Computed values

crystal	space group	method	shear modulus [GPa]	Young's modulus [GPa]	experiment
NaSr4GdAg6As6O24	P-1, triclinic	DFT-r2SCAN	26	71	-
Sc2LaBa2O6	I4/mmm, tetragonal	DFT-r2SCAN	62	158	-
InCuTe2	Pmc2_1, orthorhombic	r²SCAN+rVV10	21	56	InCuTe2 (chalcopyrite, I-42d): Young's modulus = 64 GPa (ultrasound)
NiTi7V7O28P	P1, triclinic	r²SCAN+U	49	131	-
orthorhombic Pr2SiO4Te	-	DFT-r2SCAN	54	141	-
LiCuAl	P3m1	DFT-PBEsol	55	134	-
V3O4	P1, triclinic	r²SCAN+U	89	223	-
CsBaTa3Ru8In2Sn5	Pmmm	r²SCAN+rVV10	75	190	-
MoCo3Ac4O12	P2_1/c, monoclinic	r²SCAN+U	57	149	-
Bi2CrSiO8	P21/m	DFT-r2SCAN	27	68	-
Mn2LiSi2Te6	P312, trigonal	DFT-r2SCAN	21	53	-
CoMoB	Pnma, orthorhombic	r²SCAN+rVV10	199	499	-
Gd3NTe3	Pnma, orthorhombic	r²SCAN+rVV10	26	68	-
NiFe2InTe3	C2/m	DFT-r2SCAN	19	49	-
PbCa2F6	Pnma, orthorhombic	r²SCAN+rVV10	29	79	-
Sn3Al2PbAg2S8	P2_1/c, monoclinic	r²SCAN+rVV10	19	49	-
Cr18Si5O33(CH3)5(BO3)	P3, trigonal	r²SCAN+U+rVV10	28	67	-
Zn7Cd3Cl16	P-1, triclinic	r²SCAN+rVV10	10	26	-
Mg11As4Se5	C2/m	DFT-r2SCAN	24	62	-
SnNi11Zr36N12	Pmm2, orthorhombic	DFT-r2SCAN	83	212	-
Ga2RhNiLa	P4/nmm, tetragonal	DFT-r2SCAN	40	108	-
Ir4PdCu4Ba7O24	Cmm2, orthorhombic	r²SCAN+U	48	125	-
ScBiBa2O6	Fm-3m, cubic	DFT-r2SCAN	89	219	-
HgTa28Te4Se4	P-42m, tetragonal	r²SCAN+rVV10	28	71	-
OsZrTe	F-43m, cubic	DFT-r2SCAN	73	191	-
ZrCuSi2	P4/nmm	DFT-r2SCAN	93	227	-
marcasite CoN2	-	DFT-r2SCAN	211	503	-
ZnPd2Hf	Fm-3m, cubic	DFT-r2SCAN	34	95	-
CuMgTeSe3O10	P-1	r²SCAN+U+rVV10	18	46	-
GaIn2LiSb2Te2	P-4m2, tetragonal	r²SCAN+rVV10	17	45	-
BiAu2ThLa4	I4/mcm, tetragonal	r²SCAN+rVV10	17	46	-
Li8Ge2TeSe7	Pm, monoclinic	r²SCAN+rVV10	13	33	-